Simulation summary

DFT (r2SCAN) gives intermetallic CrAu5 (C2/m) a sizes of spin moments (with spin-orbit coupling, Cr) of 3.81 μB.

DFT (r2SCAN) gives Ce2MnO2Te2 (C2/m) a sizes of spin moments (with spin-orbit coupling, Ce) of 0.93 μB and a sizes of spin moments (with spin-orbit coupling, Mn) of 3.94 μB.

DFT (r2SCAN) gives intermetallic CrIr2Zn (P4/mmm) a sizes of spin moments (with spin-orbit coupling, Cr) of 2.35 μB.

DFT (r2SCAN) gives intermetallic Cr4CoIr3 (I4/mmm) a sizes of spin moments (with spin-orbit coupling, Co) of 1.01 μB.

r2SCAN+U+rVV10 predicts that cesium thallium vanadium iodide (Cs3Tl3VI8) (R-3m) has a sizes of spin moments (with spin-orbit coupling, V) of 2.74 μB.

r2SCAN+rVV10 predicts that K2OsBr6 (I4/mmm) has a sizes of spin moments (with spin-orbit coupling, Os) of 1.15 μB.

DFT (r2SCAN) gives Ba2OsO5(OH) (Cm) a sizes of spin moments (with spin-orbit coupling, Os) of 0.33 μB.

DFT (r2SCAN) predicts that intermetallic MnRhIr3 (Cm) has a sizes of spin moments (with spin-orbit coupling, Mn) of 3.58 μB.

r2SCAN+rVV10 predicts that Cl2OPu (Immm) has a sizes of spin moments (with spin-orbit coupling, Pu) of 3.27 μB and a net spin moment (with spin-orbit coupling) of 3.84 μB per formula unit.

r2SCAN+rVV10 predicts that SbSe3V (Pnma) has a sizes of spin moments (with spin-orbit coupling, V) of 1.83 μB and a net spin moment (with spin-orbit coupling) of 2.00 μB per formula unit.

DFT (r2SCAN) predicts that intermetallic HfZrFe2 (P4/mmm) has a sizes of spin moments (with spin-orbit coupling, Fe) of 1.23 μB.

DFT (r2SCAN) predicts that intermetallic HfTiZnIn (P4mm) has a sizes of spin moments (with spin-orbit coupling, Ti) of 0.88 μB and a net spin moment (with spin-orbit coupling) of 1.26 μB per formula unit.